Within DD-r2SCAN, Ti on Hf's site next to interstitial Li in monoclinic HfO2 (P21/c) (in its lowest form at each charge) (remark: the supercell may bias an open shell's anisotropy; not checked against measurements) is found to have a lowest eigenvalue of the elastic dipole tensor in charge state -1, with the Fermi level at the VBM (positive for lattice expansion) of -0.3 eV, an elastic dipole tensor, middle principal component, q = -1, E$_{F}$ at VBM, positive if the defect expands the lattice of 1.6 eV and a largest eigenvalue of the defect force-dipole tensor at charge -1, with the Fermi level at the valence band edge (positive when the defect expands the lattice) of 11.5 eV. Within DD-r2SCAN, a N$_\text{O}$-Cl$_\text{O}$ pair in α-alumina (No. 167) (in its lowest form at each charge) (remark: not checked against measurements) is found to have a lowest eigenvalue of the elastic dipole tensor in charge state +2, with the Fermi level at the VBM (positive for lattice expansion) of 14.0 eV, an elastic dipole tensor, middle principal component, q = +2, E$_{F}$ at VBM, positive if the defect expands the lattice of 19.8 eV and a largest eigenvalue of the defect force-dipole tensor at charge +2, with the Fermi level at the valence band edge (positive when the defect expands the lattice) of 39.1 eV.